Computed values

Sc-Zn-Sn compound Sc6Zn5Sn in Cmmm by PBEsol => volume 18.6 Å3/atom
Rb6Se5Te in P31m by HSE06 => volume 41.4 Å3/atom
lanthanum yttrium lutetium silicide (LaY6LuSi8) in Cm by mBEEF => volume 22.0 Å3/atom
indium bismuth telluride (InBi3Te4) in I4/mmm by r2SCAN+D4 => volume 32.9 Å3/atom
In4GaP5 in I-4 by PBEsol => volume 24.2 Å3/atom
K2VBr6 in Fm-3m by r2SCAN+D3(BJ)-ATM => volume 29.6 Å3/atom
iron aluminum silicide (Fe5AlSi4) in P4/mmm by PET-OMat-S (machine-learned potential) => volume 10.7 Å3/atom
Ba3Au2Ge4 in C2/m by r²SCAN => volume 28.2 Å3/atom
Sr2Au in Pnnm by PBEsol => volume 39.8 Å3/atom
barium rhodium germanide (BaRh3Ge2) in P6/mmm by PET-OMAD-S (machine-learned potential) => volume 17.9 Å3/atom
Ca-Mg-Ag-Au compound CaMgAg4Au in I-4m2 by r²SCAN => volume 19.6 Å3/atom
V-Pd-Au-Ni compound V2PdAuNi8 in P-4m2 by r²SCAN => volume 11.8 Å3/atom